DFT results

compound & symmetry & method & remark & energy of mixing from PtAg3 and PtAu3 in the Pm-3m structure [meV/atom] \\
\hline
PtAg2Au & P4/mmm & GGA-PBEsol & doubtful: the cell and its end members may not have kept one structure & -34.77 \\